According to SevenNet-0 (machine-learned potential), a neutral Ga vacancy (9-fold site) in Lu5Ga3O (space group Fmmm) (36-atom cell, from the pure elements) has a defect formation energy of 1.6 eV. According to rVV10, a neutral Se monovacancy (site 2 of 7) in ordered W0.75Mo0.25S0.25Se1.75 (space group #6) (24-atom supercell, referenced to the pure elements) has a defect formation energy of 2.9 eV. At the optB88-vdW level, neutral H in an interstitial position in LaRuIrP2 (space group #129) (30-atom supercell, referenced to the pure elements) (remark: doubtful: it includes the strain energy of another functional's geometry) shows a defect formation energy of 0.6 eV. At the HSE06 level, a neutral Ge monovacancy in LaGaGe (space group #156) (24-atom supercell, referenced to the pure elements) (remark: doubtful: it includes the strain energy of another functional's geometry) shows a defect formation energy of 1.7 eV. At the r²SCAN level, a neutral C monovacancy (site 1 of 6) in Al4HfZr2C6 (space group #160) (52-atom supercell, referenced to the pure elements) (remark: doubtful) shows a defect formation energy of 0.6 eV. According to r²SCAN, a neutral Ni monovacancy (site 1 of 4) in Sc3Ni8In (space group #156) (36-atom supercell, referenced to the pure elements) has a defect formation energy of 1.9 eV. According to LAK, neutral H in an interstitial position in Ra2MnF6 (space group #164) (27-atom supercell, referenced to the pure elements) (remark: doubtful: it includes the strain energy of another functional's geometry) has a defect formation energy of 2.7 eV. According to r²SCAN, a neutral Co-on-Al antisite (next to 6 Al, 3 Co and 3 Cu) in IrCoCu2Al6 (space group #156) (40-atom supercell, referenced to the pure elements) has a defect formation energy of 1.5 eV. At the PBEsol level, a neutral Ag vacancy (next to 2 Ag, 4 Al and 6 Zn) in Ag3Zn4Al2 (space group C2/m) (36-atom cell, from the pure elements) shows a defect formation energy of 0.7 eV. According to r²SCAN, a neutral Ti monovacancy (next to 9 Al and 3 Ti) in Ti4NbAl5 (space group #8) (30-atom supercell, referenced to the pure elements) has a defect formation energy of 2.1 eV. At the SevenNet-l3i5 (machine-learned potential) level, the neutral Hf self-interstitial in HfZr2Pt4Sb4 (space group #121) (33-atom supercell, referenced to the pure elements) shows a defect formation energy of -2.2 eV. According to LDA, a neutral As-on-In antisite (site 1 of 2) in InGa2N2As (space group P3m1) (48-atom cell, from the pure elements) (remark: doubtful: it includes the strain energy of another functional's geometry) has a defect formation energy of 2.4 eV.